DFT results

beta-GaSe (P63/mmc) / the Wannier-Mott model (on r²SCAN's masses and permittivity) / excitonic binding energy E_B from the Mott–Wannier model: 0.028 eV / exciton radius in the hydrogenic Wannier-Mott model: 37.6 angstrom
ordered Ga0.8Al0.2As (I-4, tetragonal) / the Wannier-Mott model (on r²SCAN's masses and permittivity) / excitonic binding energy E_B from the Mott–Wannier model: 0.006 eV / exciton radius in the hydrogenic Wannier-Mott model: 117.7 angstrom